Simulation summary

According to r2SCAN, Zn2(SeO4)(TeO3) (P21, no. 4) has a refractive indices for light polarised (along b) of 1.841, a refractive indices for light polarised (at θ = 47° from z and φ = 180° from x) of 1.851 and a refractive indices for light polarised (at θ = 43° from z and φ = 0° from x) of 1.915.

At the HSE06 with spin–orbit coupling level, RhSbAs (P21/c) shows a undoped Seebeck coefficient (best conducting, 300 K) of 56 μV/K, a undoped Seebeck coefficient (best conducting, 600 K) of 93 μV/K, a undoped Seebeck coefficient (best conducting, 900 K) of 102 μV/K, a undoped Seebeck coefficient (second, 300 K) of 453 μV/K, a undoped Seebeck coefficient (second, 600 K) of 249 μV/K and a undoped Seebeck coefficient (second, 900 K) of 182 μV/K.

At the HSE06 with spin–orbit coupling level, free carriers (electrons) in ThNF (thorium nitride fluoride) (R-3m, no. 166) shows a Seebeck coefficient at 600 K (doping 1e+18 per cm³) of -687 μV/K, a Seebeck coefficient at 600 K (doping 1e+19 per cm³) of -489 μV/K, a Seebeck coefficient at 600 K (doping 1e+20 per cm³) of -291 μV/K and a Seebeck coefficient at 600 K (doping 1e+21 per cm³) of -100 μV/K.

At the HSE06 level, Ba4YCuW2O12 (P4/mmm, no. 123) shows an electronic permittivity of 4.50, a refractive index of 2.12, a birefringence of 0.002, a reflectance below the gap of 0.129 and an electronic polarisability of 37.1 Å³ per formula unit.

At the r2SCAN+rVV10 level, Ba2GdCl7 (P21/c) (remark: without LO-TO splitting) shows a highest zone-center phonon of 262 cm-1.

At the r2SCAN+U level, BiFeIn2O6 (R3, no. 146) (300 K) shows a frequency below which heat is carried (50%) of 43 cm-1 and a frequency below which heat is carried (90%) of 149 cm-1.

According to HSE06 with spin–orbit coupling, free carriers (electrons) in Ca4MgF10 (I4/m, no. 87) has a Seebeck coefficient at 900 K (doping 1e+18 per cm³) of -561 μV/K, a Seebeck coefficient at 900 K (doping 1e+19 per cm³) of -364 μV/K and a Seebeck coefficient at 900 K (doping 1e+20 per cm³) of -177 μV/K.

According to r2SCAN, CaMg2MnSe4 (I4/mmm, no. 139) has an isochoric specific heat at 298 K of 0.414 J/(g K).

According to r2SCAN+U and HSE06, Li3CrF6 (Pna21, no. 33) has a static dielectric constant of 7.0.

At the HSE06 with spin–orbit coupling level, free carriers (electrons) in PtS (platinum(II) sulfide) (P42/m, no. 84) shows a highest power factor over relaxation time (with a coefficient of at least 100 microvolt per K, 300 K) of 4.2 ×10¹⁰ W/(m K² s) and a highest power factor over relaxation time (with a coefficient of at least 100 microvolt per K, 600 K) of 19 ×10¹⁰ W/(m K² s).

According to r2SCAN with spin–orbit coupling, Ca3SiO (Imma, no. 74) (remark: The undoped crystal's own electrons and holes change the coefficient by 10 μV/K or more up to 10¹⁸ per cm³ at 600 K and up to 10¹⁹ at 900 K, and the second set's often at heavier doping and lower temperature too. Those values hang on the gap, and on giving electrons and holes the same relaxation time. r2SCAN usually makes a gap too narrow. HSE06 gives these bands a gap of 0.58 eV) has a undoped Seebeck coefficient (a, 300 K) of -91 μV/K, a undoped Seebeck coefficient (a, 600 K) of 2 μV/K, a undoped Seebeck coefficient (a, 900 K) of 28 μV/K, a undoped Seebeck coefficient (b, 300 K) of 37 μV/K, a undoped Seebeck coefficient (b, 600 K) of 66 μV/K and a undoped Seebeck coefficient (b, 900 K) of 70 μV/K.

At the r2SCAN+rVV10 level, beta-AgI (P63mc) shows a rms displacement along one axis at 0 K (Ag) of 0.065 Å and a rms displacement along one axis at 0 K (I) of 0.054 Å.